Calculated properties

[HSE06 on r2SCAN+rVV10 geometries] 2H-MoSe2:F (P63/mmc, 6.25% Se-site substitution, [F] = 2.0×10²¹ cm⁻³), bulk layered crystal, periodic array of neutral dopants, at the undoped r2SCAN+rVV10 lattice, site symmetry m, no spin-orbit coupling (remark: not checked against measurements; another form is close in energy, and other methods may prefer it): calculated minimum filled-to-empty band gap E_gap of the doped material across the Brillouin-zone sampling points = 1.082 eV
[TASK on r2SCAN geometries] zinc-blende SiC (3C, F-43m) with 6.25% Pb substitution on the C sublattice (3.0×10²¹ dopants/cm³), periodic array of neutral dopants, at the undoped r2SCAN lattice, no spin-orbit coupling (remark: not checked against measurements; a negative gap means that bands overlap; the doped cell is a semimetal): calculated minimum filled-to-empty band gap E_gap of the doped material across the Brillouin-zone sampling points = -0.026 eV